First-principles data

Task: estimate the r2SCAN result for H diffusing along the (11-21)[1-100] STGB of hcp Ru (remark: this method missed its lab check).
Answer: segregation energy from the energetically most favorable site in bulk ruthenium (negative if exothermic) 0.02 eV